Computed values

6H-zinc sulphide, initial space group P63mc, form 2; GGA-PBE; ΔE relative to P63mc (form 1) -0.20 meV per atom